formula & system & method & remark & result \\
\hline
a 2-atom Nb cluster on Si(111), with one CH3 on each top Si atom & lowest form found, unreacted with the surface & rev-vdW-DF2 & the same calculation in r2SCAN+rVV10 missed its lab check; an atom lies within the surface; includes the cost of raising sunken adatoms to the surface; rests on an intact structure that is metastable against reacting with the surface & cluster binding energy per atom vs. separated adatoms on the surface (positive = bound) -0.49 eV; ΔE for detaching one adatom to infinite separation on the surface -0.99 eV \\
3-atom Zn nanocluster on Ru(0001) with O occupying 25% of the hcp hollows in a (2×2) superstructure & putative global minimum, unreacted with the surface & RPBE & the same calculation in r2SCAN+rVV10 missed its lab check & cluster binding energy per atom vs. separated adatoms on the surface (positive = bound) 0.08 eV; ΔE for detaching one adatom to infinite separation on the surface 0.07 eV; E$_{form}$ per atom (vs. bulk metal) 0.01 eV; per-atom atomization energy of the supported cluster, to free atoms and the bare surface 0.74 eV \\
Re_4 on bare wz-ZnO(10$\bar{1}$0) & putative global minimum, unreacted with the surface & rev-vdW-DF2 & the same calculation in r2SCAN+rVV10 missed its lab check; rests on an intact structure that is metastable against reacting with the surface; a cluster reacted with the surface in this method & cluster binding energy per atom vs. separated adatoms on the surface (positive = bound) 3.26 eV; ΔE for detaching one adatom to infinite separation on the surface 4.99 eV; E$_{form}$ per atom (vs. bulk metal) 2.93 eV; per-atom atomization energy of the supported cluster, to free atoms and the bare surface 5.15 eV; energy cost of dividing into two surface-bound clusters with 2 and 2 atoms 3.95 eV \\
W_6 adsorbed on pristine β-Si$_{3}$N$_{4}$(0001) & putative global minimum, unreacted with the surface & DFT (PBEsol) & the same calculation in r2SCAN+rVV10 missed its lab check; the intact adatom is only metastable; rests on an intact structure that is metastable against reacting with the surface; the surface is metastable, as it has a lower form & cluster binding energy per atom vs. separated adatoms on the surface (positive = bound) -0.04 eV \\
m-ZrO$_{2}$($\bar{1}$11)-supported Rh_2 cluster (bare support) & putative global minimum, unreacted with the surface & DFT (PBEsol) & the same calculation in r2SCAN+rVV10 missed its lab check; rests on an intact structure that is metastable against reacting with the surface & cluster binding energy per atom vs. separated adatoms on the surface (positive = bound) 0.83 eV; ΔE for detaching one adatom to infinite separation on the surface 1.66 eV \\
Nb_4/α-cristobalite SiO$_{2}$(101) with 4.9 single Si–OH groups per nm² & putative global minimum, unreacted with the surface & DFT (PBEsol) & the same calculation in r2SCAN+rVV10 missed its lab check; may include a change of the surface itself; rests on an intact structure that is metastable against reacting with the surface; a lower structure may have been missed & cluster binding energy per atom vs. separated adatoms on the surface (positive = bound) 3.42 eV; ΔE for detaching one adatom to infinite separation on the surface 4.38 eV; E$_{form}$ per atom (vs. bulk metal) 3.24 eV; energy cost of dividing into two surface-bound clusters with 2 and 2 atoms 3.89 eV \\
Bi_4/1T-SnS$_{2}$ (monolayer) & putative global minimum, unreacted with the surface & DFT (PBEsol) & the same calculation in r2SCAN+rVV10 missed its lab check; the intact adatom is only metastable & cluster binding energy per atom vs. separated adatoms on the surface (positive = bound) 1.09 eV; ΔE for detaching one adatom to infinite separation on the surface 1.69 eV \\
a 5-atom Nb cluster on bare θ-TaN(0001), ending in Ta & lowest form found, unreacted with the surface & DFT (PBEsol) & the same calculation in r2SCAN+rVV10 missed its lab check & cluster binding energy per atom vs. separated adatoms on the surface (positive = bound) 0.71 eV; ΔE for detaching one adatom to infinite separation on the surface 0.77 eV; E$_{form}$ per atom (vs. bulk metal) 0.39 eV; energy cost of dividing into two surface-bound clusters with 3 and 2 atoms 0.60 eV \\